Simulation summary

## Cd2HfSnO6 (Cm)
revPBE results
mean electron mass: 0.26 electron masses

## Hf₂TiS₆ (C2/m)
r²SCAN+D3(BJ) results
remark: doubtful
mean electron mass: 0.77 electron masses

## Sn₂SiGeO₈ (Immm)
PBEsol results
mean electron mass: 0.23 electron masses

## Sn₈SSe₅Te₂ (Pm)
rev-vdW-DF2 results
mean electron mass: 0.21 electron masses

## Hf₃ZrSeS₇, two-dimensional crystal
PBEsol results
remark: doubtful
mean electron mass: 0.44 electron masses

## InGaS3 (Cc)
r2SCAN results
mean electron mass: 0.26 electron masses

## GeBiSbTe4 (R3m)
r²SCAN+rVV10 results
remark: doubtful: the gap is so narrow that the bands may be inverted
mean electron mass: 0.17 electron masses

## In₂SeS (P3̄m1)
LDA results
mean electron mass: 0.07 electron masses